{"formula": "molybdenum mononitride", "sg": "Pnma", "case": "Arᵢ diffusion, in its equilibrium configuration Ar kicks out a host N atom and occupies its site", "xc": "PBEsol on rescaled r²SCAN geometries", "remark": "not checked against measurements; the small cell strains the interstitial, raising its energy; the barrier along one axis is at rougher settings; one hop wasn't confirmed by a DFT saddle, so a barrier may be higher", "migration energy E_m along [010] excluding zero-point energy [eV]": 2.61, "ZPE-corrected migration barrier in the [010] direction (ZPE from r2SCAN) [eV]": 2.61}
{"formula": "RhSi", "sg": "Pnma", "case": "Cl migration by the interstitial mechanism, at rest Cl takes a site of Si and pushes that atom out", "xc": "RPBE on rescaled r²SCAN geometries", "remark": "not checked against measurements; the small cell strains the saddle, raising its energy; one hop wasn't confirmed by a DFT saddle, so a barrier may be higher", "migration energy E_m along [010] excluding zero-point energy [eV]": 1.04, "ZPE-corrected migration barrier in the [010] direction (ZPE from r2SCAN) [eV]": 1.03}
{"formula": "iridium monosilicide", "sg": "Pnma", "case": "Arᵢ diffusion, via a kick-out step in which Ar replaces a lattice Si atom", "xc": "r²SCAN+rVV10 on rescaled r²SCAN geometries", "remark": "not checked against measurements; the small cell strains the interstitial, raising its energy; the small cell strains the saddle, raising its energy; a lower path may have been missed", "migration energy E_m along [010] excluding zero-point energy [eV]": 2.31, "ZPE-corrected migration barrier in the [010] direction (ZPE from r2SCAN) [eV]": 2.30}